## ordered Mg0.2Zn0.8Co2Si (I4/m, #87)
r²SCAN results
net magnetic moment μ: 0.0 Bohr magnetons per atom

## KSmP2S6 (P21)
r²SCAN results
remark: 4f moments left out
net magnetic moment μ: 0.0 Bohr magnetons per atom

## Hf3AgTe (P4/nmm, #129)
r²SCAN+rVV10 results
net magnetic moment μ: 0.0 Bohr magnetons per atom

## RhPt2Sn4 (R-3m, #166)
r²SCAN results
net magnetic moment μ: 0.0 Bohr magnetons per atom

## AgBi4S7 (Cm, #8)
r²SCAN+rVV10 results
net magnetic moment μ: 0.0 Bohr magnetons per atom

## Fe7Cu2 (Fmmm, #69)
r²SCAN results
remark: the magnetic order is undecided
net magnetic moment μ: 0.0 Bohr magnetons per atom

## Li5Ti10B24 (P2/m, #10)
r²SCAN results
net magnetic moment μ: 0.0 Bohr magnetons per atom

## PoO2 (Fm-3m)
r²SCAN0 results
net magnetic moment μ: 0.0 Bohr magnetons per atom